SnGeSe2, two-dimensional (2D) nanosheet, in-plane uniaxial ε = +3.2%, ⊥ shortest lattice translation by DFT-PBEsol (remark: doubtful) => E_vac − E_CBM 3.51 eV
SnMoS2Se2, sheet by DFT-r2SCAN => E_f -0.41 eV atom⁻¹
ZrSnS2Se2 [#10] by DFT (LDA) => mean density of states in a window of roughly ±0.2 eV centred on EF 0.222 states/eV per atom
AlGaNAs [#160], under biaxial strain of +1.5% in the (0001) plane by DFT-r2SCAN => lattice parameter along the a axis 3.644 Å, lattice parameter c 17.70 Å, density ρ 4.544 g/cc, mean nearest-neighbour (NN) spacing 2.068 Å, minimum distance from Al to its nearest neighbors 1.871 Å, longest Al–X distance (X = first-shell neighbor) 1.871 Å